We ran SevenNet-l3i5 (machine-learned potential) on Co5Pd in P4/mmm, No. 123 (+1.5% isotropic strain within the (110) plane) and found that its mean atomic volume is 12.0 Å3/atom.
When VCu in P4/mmm, No. 123 is calculated with HSE06 hybrid DFT, the mean atomic volume is 12.3 Å3/atom.